DFT results

At the PBEsol ΔSCF on r²SCAN+rVV10 geometries level, a surface Ru atom (bonded to 9 Ru, and to C of the adsorbate; 1.2 Å below the adsorbate-free surface's top heavy atom) beside the adsorbed product of the step InMe3 → InMe2* + Me* on (2×2)-O/Ru(0001) (0.25 ML, hcp hollow) (coverage 0.99 per nm²) (remark: its lab check passed, but had no case like this; the product may have lower forms) shows a Ru 3d5/2 BE (vs. EF, one-point calibration to experiment) of 279.66 eV and a XPS chemical shift of Ru 3d5/2 from the substrate component of -0.33 eV.